First-principles data

Formula & Case & Method & Remark & Shortest O–Al bond length [angstrom] & Longest O–Al bond [angstrom] & O–Hf(ads) bond length [angstrom] \\
\hline
hydroxylated α-Al2O3(0001) termination with 15.3 μ-OH/nm² & surface O atom (bonded to 2 Al, and to Hf of the adsorbate; 0.1 Å below the adsorbate-free surface's top heavy atom; one of 2 alike) beside the adsorbed product of the step O-H* + O-HfCl3* → (O)2HfCl2* + HCl (earlier: HfCl4 binds at O-H and loses Cl as HCl), adsorption density 0.73 nm⁻² & r²SCAN+rVV10 & the product may have lower forms & 1.83 & 1.89 & 1.92 \\